Calculated properties

The etch step (*O)SiF3 + CF4(g) → *OCF3 + SiF4(g) (CF4 breaking the last Si-O back bond; once the site has reacted with 1 HF) on geminal-silanol-terminated α-quartz SiO$_{2}$(0001) (9.7 OH nm⁻²) (simulation box with 1.44 nm² in-plane area) was studied in RPBE//r2SCAN+rVV10 (remark: not checked against measurements), where its ΣE(isolated products) − ΣE(isolated reactants) equals -0.14 eV.

one Cl atom replacing one O atom in a-InGaZnO$_{4}$ (where the host O had bonds of 1.86 Å to Ga, 1.97 Å to Zn and 2.21 Å to In) was studied in DD-PBE0 (remark: a learned potential made the glass; not checked against measurements; one site in one model), where its energy change on filling the oxygen vacancy from ½Cl$_{2}$ (charge 0 before and +1 after, Fermi level at the conduction band edge, negative if favourable) equals -1.33 eV and its energy change on filling the oxygen vacancy from ½Cl$_{2}$ (charge +2 before and +1 after, Fermi level at the conduction band edge, negative if favourable) equals -2.28 eV.